Simulation summary

crystal, space group, system, functional, remark, result
monoclinic BKSe2, No. 15, element: K, "a learned potential, harmonic, on a structure that the potential relaxed and DFT didn't", -, "wavenumber of the lowest-lying q = 0 optical phonon computed with an ML potential (negative for an unstable mode) 12 cm^-1; MLIP highest zone-center phonon frequency without the non-analytical correction 727 cm^-1; MLIP-predicted frequency of the softest cell-doubling mode (negative for an unstable mode) 26 cm^-1; imaginary soft-mode frequency from an ML potential (most negative value, 0 if none) 0 cm^-1; maximum phonon frequency (machine-learning potential) 735 cm^-1; first moment of the normalised phonon DOS from a machine-learned potential 239 cm^-1"
KInZrBr6, R3, -, "r2SCAN+rVV10 with independent particles and HSE06's gap, where absorption reaches 1 per μm", "by direct transitions alone, 0.18 eV above the indirect gap", E(α = 1 μm⁻¹) 3.27 eV